First-principles data

| Compound | Space group | Theory | Remark | Highest zone-center phonon frequency [cm⁻¹] |
|---|---|---|---|---|
| Cl2OSe | P21/m, no. 11 | LDA | doubtful: it relaxed to a cell whose proportions differ from the given one's by over 8%; without LO-TO splitting | 922 |